compound; space group; method; modulus of elasticity in shear [GPa]; E-modulus [GPa]
CaMg3O4; Imm2; r2SCAN; 53; 138